crystal; system; theory; remark; reacting Si–O bond distance at the saddle point [angstrom]; reacting O–W bond distance at the saddle point [angstrom]
bare W(110); "reaction Si(OH)(OtBu)3 → Si(OtBu)3* + OH* (Si(OH)(OtBu)3 = tris(tert-butoxy)(hydroxy)silane) at a full inhibitor layer of (dimethylamino)trimethylsilane (bound by SiMe3(NMe2) → SiC5H14N* + ½ H2; 2.0 per nm²), 1.48 nm² cell"; r2SCAN+rVV10; "an unconfirmed saddle; its electronic state is in doubt"; 2.53; 2.26